With HSE06 on r²SCAN geometries, we obtain for an O atom (bonded to 2 In, 1 Ga and 1 Zn; 3.73 Å from the defect) at interstitial H (charge +1; as a hydroxyl; nearest metals Ga at 2.5 Å, In at 2.6 Å, Zn at 2.7 Å, Ga at 2.9 Å and Ga at 3.3 Å) in amorphous phase of In-Ga-Zn-O with 1:3:2 cation stoichiometry (remark: such values missed their lab check; a learned potential made the glass; the sign means little, as η is near 1) a quadrupole coupling C_Q of ¹⁷O of -1.62 MHz.
Calculations on an O atom (bonded to 4 In at 2.18 to 2.27 Å) in amorphous InGaZnO<sub>4</sub> cooled from the melt at 270 K/ps (defect-free, quenched sample 3) with r²SCAN with semicore states (remark: such values missed their lab check; a learned potential made the glass) yield a quadrupole coupling C_Q of ¹⁷O of -3.53 MHz.
Calculations on an O atom (bonded to 2 In and 2 Zn; 3.18 Å from the defect) at an O vacancy holding two H (charge 0; as two H on metals; the missing O was bonded to 2 In and 2 Zn; nearest metals Zn at 2.0 Å, In at 2.1 Å, In at 2.2 Å, Zn at 2.5 Å and Zn at 3.4 Å) in amorphous phase of In-Ga-Zn-O with 2:1:1 cation stoichiometry with r2SCAN (remark: such values missed their lab check; a learned potential made the glass) yield a quadrupole coupling C_Q of ¹⁷O of -3.70 MHz and a field-gradient asymmetry η of 0.42.
With HSE06 on r²SCAN geometries, we obtain for an O atom (bonded to 3 In; 3.10 Å from the defect) at an O vacancy holding two H (charge +2; as one H on metal and a hydroxyl; the missing O was bonded to 2 In and 2 Ga; nearest metals Ga at 2.0 Å, In at 2.2 Å, Ga at 2.2 Å, In at 2.7 Å and Ga at 3.4 Å) in amorphous indium gallium oxide with an atomic In:Ga ratio of 3:1 (remark: such values missed their lab check; a learned potential made the glass) a quadrupole coupling C_Q of ¹⁷O of -3.46 MHz.
Calculations on an O atom (bonded to 2 Ga; 3.71 Å from the defect) at interstitial H (charge -1; as a hydroxyl; nearest metals In at 2.6 Å, In at 2.7 Å, Ga at 2.9 Å, Ga at 3.0 Å and Ga at 3.2 Å) in amorphous indium gallium oxide with an atomic In:Ga ratio of 1:2 with r2SCAN (remark: such values missed their lab check; a learned potential made the glass; metals trap two of the electrons, and in HSE06 such forms are almost never as stable as charge +1; includes a lasting rearrangement of the glass) yield a quadrupole coupling C_Q of ¹⁷O of 5.44 MHz and a field-gradient asymmetry η of 0.64.
With HSE06 on r²SCAN geometries, we obtain for an O atom (bonded to 1 In and 2 Ga at 1.82 to 2.20 Å) in amorphous phase of In-Ga-Zn-O with 2:3:1 cation stoichiometry (defect-free, quenched sample 1) (remark: such values missed their lab check; a learned potential made the glass) a quadrupole coupling C_Q of ¹⁷O of 4.94 MHz.
Calculations on an O atom (bonded to 2 In and 1 Ga at 1.85 to 2.25 Å) in amorphous indium gallium oxide with an atomic In:Ga ratio of 1:1 (defect-free, quenched sample 1) with r²SCAN with semicore states (remark: such values missed their lab check; a learned potential made the glass) yield a quadrupole coupling C_Q of ¹⁷O of -5.16 MHz.
With HSE06 on r²SCAN geometries, we obtain for an O atom (bonded to 3 In and 1 Zn; 3.29 Å from the defect) at an O vacancy (charge 0; the missing O was bonded to 4 In; nearest metals In at 1.8 Å, In at 2.0 Å, In at 2.8 Å, In at 2.8 Å and In at 3.7 Å) in amorphous indium zinc oxide with an atomic In:Zn ratio of 5:1 (remark: such values missed their lab check; a learned potential made the glass; the structure isn't a minimum in HSE06; it may ionize in a larger cell; includes a lasting rearrangement of the glass) a quadrupole coupling C_Q of ¹⁷O of 4.21 MHz.
Calculations on an O atom (bonded to 4 In at 2.13 to 2.30 Å) in amorphous In<sub>2</sub>O<sub>3</sub> (a-In<sub>2</sub>O<sub>3</sub>) (defect-free, quenched sample 4) with HSE06 on r²SCAN geometries (remark: such values missed their lab check; a learned potential made the glass) yield a quadrupole coupling C_Q of ¹⁷O of -1.87 MHz.
Calculations on an O atom (bonded to 1 In and 2 Ga; 3.11 Å from the defect) at an O vacancy holding two H (charge 0; as two H on metals; the missing O was bonded to 1 In and 3 Zn; nearest metals Zn at 1.8 Å, In at 2.1 Å, Zn at 2.1 Å, Zn at 2.6 Å and Zn at 3.5 Å) in amorphous phase of In-Ga-Zn-O with 1:1:2 cation stoichiometry with HSE06 on r²SCAN geometries (remark: such values missed their lab check; a learned potential made the glass) yield a quadrupole coupling C_Q of ¹⁷O of -4.34 MHz.
With HSE06 on r²SCAN geometries, we obtain for an O atom (bonded to 2 In, 1 Ga and 1 Zn; to 3 In and 1 Zn without the defect; 1.82 Å from the defect) at an O vacancy (charge +2; the missing O was bonded to 3 In and 1 Ga; nearest metals Ga at 2.1 Å, In at 2.5 Å, In at 2.5 Å, In at 2.6 Å and Zn at 2.8 Å) in amorphous phase of In-Ga-Zn-O with 4:1:1 cation stoichiometry (remark: such values missed their lab check; a learned potential made the glass) a quadrupole coupling C_Q of ¹⁷O of -2.08 MHz.
Calculations on an O atom (bonded to 1 In and 3 Zn; 3.73 Å from the defect) at interstitial H (charge -1; as H on metal; nearest metals Zn at 1.5 Å, In at 2.2 Å, Zn at 2.5 Å, In at 2.6 Å and Zn at 2.8 Å) in amorphous In-Zn oxide (In:Zn = 1:2) with HSE06 on r²SCAN geometries (remark: such values missed their lab check; a learned potential made the glass; usually not the lowest form at this charge; includes a lasting rearrangement of the glass) yield a quadrupole coupling C_Q of ¹⁷O of -2.43 MHz.
Calculations on an O atom (bonded to 1 In and 2 Zn; to 2 In and 2 Zn without the defect; 2.75 Å from the defect) at interstitial H (charge -1; as a hydroxyl; nearest metals Zn at 2.5 Å, Zn at 2.5 Å, Zn at 2.6 Å, In at 2.7 Å and In at 2.7 Å) in amorphous phase of In-Ga-Zn-O with 2:1:3 cation stoichiometry with r2SCAN (remark: such values missed their lab check; a learned potential made the glass; metals trap two of the electrons, and in HSE06 such forms are almost never as stable as charge +1; includes a lasting rearrangement of the glass) yield a quadrupole coupling C_Q of ¹⁷O of 4.07 MHz and a field-gradient asymmetry η of 0.17.
Calculations on an O atom (bonded to 2 In and 1 Ga; 3.88 Å from the defect) at an O vacancy (charge 0; the missing O was bonded to 1 In, 1 Ga and 1 Zn; nearest metals Ga at 1.5 Å, Zn at 1.7 Å, In at 2.4 Å, Zn at 3.2 Å and In at 3.7 Å) in amorphous In-Ga-Zn oxide (In:Ga:Zn = 5:1:6) with HSE06 on r²SCAN geometries (remark: such values missed their lab check; a learned potential made the glass) yield a quadrupole coupling C_Q of ¹⁷O of 5.05 MHz.
With r2SCAN, we obtain for an O atom (bonded to 3 In and 1 Zn; 2.74 Å from the defect) at interstitial H (charge -1; as a hydroxyl; nearest metals Ga at 2.4 Å, Zn at 2.6 Å, In at 2.7 Å, Ga at 2.8 Å and In at 2.9 Å) in amorphous phase of In-Ga-Zn-O with 3:2:1 cation stoichiometry (remark: such values missed their lab check; a learned potential made the glass; it may ionize in a larger cell; metals trap two of the electrons, and in HSE06 such forms are almost never as stable as charge +1) a quadrupole coupling C_Q of ¹⁷O of 1.32 MHz and a field-gradient asymmetry η of 0.56.
With LAK on r²SCAN geometries, we obtain for an O atom (bonded to 1 In, 1 Ga and 2 Zn; 3.42 Å from the defect) at an O vacancy holding one H (charge -1; as H on metal; the missing O was bonded to 2 Ga and 1 Zn; nearest metals Ga at 1.8 Å, Zn at 2.0 Å, Ga at 2.4 Å, Zn at 2.5 Å and Zn at 3.1 Å) in amorphous In-Ga-Zn oxide (In:Ga:Zn = 1:3:6) (remark: such values missed their lab check; a learned potential made the glass; it may ionize in a larger cell; metals trap two of the electrons, and in HSE06 such forms are almost never as stable as charge +1) a quadrupole coupling C_Q of ¹⁷O of -2.39 MHz.
Calculations on an O atom (bonded to 3 In and 1 Zn; 3.09 Å from the defect) at an O vacancy holding one H (charge -1; as H on metal; the missing O was bonded to 1 In and 3 Zn; nearest metals Zn at 2.0 Å, Zn at 2.1 Å, Zn at 2.4 Å, In at 2.5 Å and Zn at 3.1 Å) in amorphous indium zinc oxide with an atomic In:Zn ratio of 1:3 with HSE06 on r²SCAN geometries (remark: such values missed their lab check; a learned potential made the glass; it may ionize in a larger cell; metals trap two of the electrons, and in HSE06 such forms are almost never as stable as charge +1; includes a lasting rearrangement of the glass) yield a quadrupole coupling C_Q of ¹⁷O of 1.12 MHz.
With r²SCAN with semicore states, we obtain for an O atom (bonded to 1 In, 1 Ga and 1 Zn at 1.80 to 2.13 Å) in amorphous phase of In-Ga-Zn-O with 2:2:1 cation stoichiometry (defect-free, quenched sample 6) (remark: such values missed their lab check; a learned potential made the glass) a quadrupole coupling C_Q of ¹⁷O of 5.06 MHz.
Calculations on an O atom (bonded to 1 In and 3 Zn; 3.19 Å from the defect) at an O vacancy holding one H (charge +1; as H on metal; the missing O was bonded to 1 In and 3 Zn; nearest metals Zn at 1.9 Å, Zn at 2.0 Å, Zn at 2.1 Å, Zn at 2.7 Å and In at 3.0 Å) in amorphous indium zinc oxide with an atomic In:Zn ratio of 1:1 with HSE06 on r²SCAN geometries (remark: such values missed their lab check; a learned potential made the glass; includes a lasting rearrangement of the glass) yield a quadrupole coupling C_Q of ¹⁷O of -1.83 MHz.
Calculations on an O atom (bonded to 2 In and 2 Ga; 2.73 Å from the defect) at interstitial H (charge -1; as H on metal; nearest metals Ga at 1.5 Å, Ga at 2.7 Å, In at 2.8 Å, Ga at 3.0 Å and Ga at 3.0 Å) in amorphous phase of In-Ga-Zn-O with 1:2:1 cation stoichiometry with LAK on r²SCAN geometries (remark: such values missed their lab check; a learned potential made the glass; usually not the lowest form at this charge; includes a lasting rearrangement of the glass) yield a quadrupole coupling C_Q of ¹⁷O of 2.00 MHz.
Calculations on an O atom (bonded to 2 In, 1 Ga and 1 Zn; 2.73 Å from the defect) at an O vacancy holding two H (charge +2; as one H on metal and a hydroxyl; the missing O was bonded to 3 In and 1 Zn; nearest metals In at 2.0 Å, Zn at 2.1 Å, In at 2.3 Å, In at 2.7 Å and Ga at 3.1 Å) in amorphous phase of In-Ga-Zn-O with 4:2:3 cation stoichiometry with LAK on r²SCAN geometries (remark: such values missed their lab check; a learned potential made the glass; the sign means little, as η is near 1) yield a quadrupole coupling C_Q of ¹⁷O of 1.93 MHz.
Calculations on an O atom (bonded to 2 In and 1 Zn; 3.29 Å from the defect) at an O vacancy holding one H (charge +1; as H on metal; the missing O was bonded to 3 In; nearest metals In at 1.8 Å, In at 2.1 Å, In at 3.5 Å, In at 3.6 Å and In at 3.6 Å) in amorphous In-Zn oxide (In:Zn = 2:1) with LAK on r²SCAN geometries (remark: such values missed their lab check; a learned potential made the glass; includes a lasting rearrangement of the glass) yield a quadrupole coupling C_Q of ¹⁷O of 4.64 MHz.
With r2SCAN, we obtain for an O atom (bonded to 4 In; 3.31 Å from the defect) at an O vacancy holding one H (charge -1; as H on metal; the missing O was bonded to 1 Ga and 2 Zn; nearest metals In at 1.6 Å, In at 1.8 Å, Zn at 1.9 Å, Zn at 3.5 Å and In at 3.6 Å) in amorphous phase of In-Ga-Zn-O with 5:1:3 cation stoichiometry (remark: such values missed their lab check; a learned potential made the glass; it may ionize in a larger cell; metals trap two of the electrons, and in HSE06 such forms are almost never as stable as charge +1) a quadrupole coupling C_Q of ¹⁷O of 2.76 MHz and a field-gradient asymmetry η of 0.47.
With r2SCAN, we obtain for an O atom (bonded to 2 Ga and 1 Zn; 3.84 Å from the defect) at interstitial H (charge +1; as a hydroxyl; nearest metals Ga at 2.4 Å, Ga at 2.5 Å, Ga at 2.5 Å, Zn at 2.6 Å and Zn at 2.7 Å) in amorphous gallium zinc oxide with an atomic Ga:Zn ratio of 1:1 (remark: such values missed their lab check; a learned potential made the glass) a quadrupole coupling C_Q of ¹⁷O of -3.39 MHz and a field-gradient asymmetry η of 0.73.